Computed values

Ba3NiRu2Ir3Sb6 (F222) | r²SCAN+rVV10 (remark: doubtful: it includes the strain energy of another functional's geometry) | E_f: -0.5 eV per atom
Ta2VO6 (P42/mnm), C substituting for O (site 1 of 2), 1 in 24 | r²SCAN+rVV10 (remark: not the ground state) | substitutional energy: 6.0 eV
YAlSi2 (P-3m1) | DFT (PBEsol) (remark: without LO-TO splitting) | ω_max(Γ): 396 cm^-1
Ta2Nb(10-10) surface (P-3m1), 12.0 Å thick film | SCAN | near-Fermi-level density of states (DOS, window half-width ≈ 0.2 eV): 1.384 states/eV per atom
UPdGa (P-62m) | DFT-LDA | near-Fermi-level density of states (DOS, window half-width ≈ 0.2 eV): 1.973 states/eV per atom | spin polarization ratio near the Fermi energy: 71.15 % | maximum local spin moment: 1.759 Bohr magnetons
ScSiSe3, 2D form | DFT-LDA | electron affinity χ: 5.2 eV
Sc3Pt2Ag3 (P-62m) | r2SCAN meta-GGA | bulk modulus K: 105 GPa
vacancy-ordered double perovskite Cs2HfBr6(111) surface (Fm-3m), 18.7 Å thick film | DFT-LDA (remark: doubtful: it includes the strain energy of another functional's geometry) | surface energy σ: 0.1 J/m²